How well do first-principles methods describe hexagonal YGaO3 (P63cm)?

Lattice constant a: calculated: DFT (r2SCAN) 6.052 Å; DFT (PBEsol) 6.037 Å; hybrid DFT (HSE06) 6.05 Å | expt.: 6.065 Å (high-temperature hexagonal, LuMnO3 type, quenched from 1950 C)
Lattice constant c: calculated: hybrid DFT (HSE06) 11.6 Å; DFT (r2SCAN) 11.62 Å; DFT (PBEsol) 11.6 Å | expt.: 11.615 Å (hexagonal)